Calculated properties

| Crystal | Space group | Case | Method | Computed minimum direct band gap [eV] | experimental value |
|---|---|---|---|---|---|
| TlLuSSe | R3m | - | revPBE | 2.210 | - |
| SnSi₂O₆ | C2 | +3% strain applied along the [100] axis | PBE | 3.601 | - |
| Mg4ZrN4 | P-43m | +1% biaxial strain in the (001) plane | TPSS | 2.671 | - |
| Al₂ScLaO₆ | P3̄m1 | (101̄0) biaxial strain, ε = +1% | PBE0 | 5.976 | - |
| zinc-blende AlP | F4̄3m | - | PBEsol0 | 4.577 | smallest direct gap 3.6 eV (298 K) |
| TeI₂ | P4₂/mnm | P = 2 GPa | r²SCAN+D3(BJ) | 0.968 | - |
| ilmenite-type TiZnO₃ | R3̄ | +2.4% strain applied along the [112̄0] axis | GLLB-SC | 5.130 | unstrained TiZnO3 (R-3): band gap 3.1 eV |
| GaBNP | P3m1 | - | GW (G0W0@PBE) | 1.325 | - |